Computed values

compound & symmetry & case & functional & result \\
\hline
AgAl & Fd-3m & (001) surface, 8.0 Å film & r2SCAN+D4 & E_surf 1.29 J m-2 \\
UCu2As2 & P-3m1 & tin substitutional on arsenic, 1 of 18 replaced & r2SCAN & electronic density of states near the Fermi level (within about 0.4 eV) 0.593 states/eV per atom; spin polarisation near the Fermi level 59.26 %; total magnetic moment per cell 18.75 μB; maximum local spin moment 2.164 μB \\
Ca2LaCu4Ga2(0 0 1) surface & C2/m & 16.1 Å thick film & HSE06 & calculated electronic band gap 0.00 eV \\
iridium tetrafluoride(1 0 0) surface & Fdd2 & 14.0 Å thick film & HISS & VBM depth below vacuum 7.51 eV \\
KMoPO5Cl(1 0 0) surface & P4/nmm & 12.9 Å thick film & r2SCAN & maximum local spin moment 0.499 μB \\
Pt2CuAl & P4/mmm & germanium substitutional on platinum, 1 of 16 replaced & PBEsol & substitution energy E_sub 1.83 eV \\
CsYZnSe3 & Cmcm & nitrogen substitutional on selenium (4-fold site), 1 of 18 replaced & PET-OMat-S (machine-learned potential) & substitution energy E_sub 2.49 eV \\
NiCu6Al & P4/mmm & Pt substituting for Cu (next to 2 Al, 8 Cu and 2 Ni), 1 in 24 & r2SCAN & substitution energy E_sub -0.90 eV \\